Within DFT-HSE06, neutral interstitial C (C_i) in Y5C [R-3m] (Y-rich case, periodic cell with 24 atoms) (remark: doubtful: it includes the strain energy of another functional's geometry) is found to have a defect formation energy of 0.28 eV. Within HISS, the (100) surface of Pd3Au2AgSn6 [C2/m] (6.6 Å film) (remark: doubtful: it includes the strain energy of another functional's geometry) is found to have a surface energy of 0.95 J/m².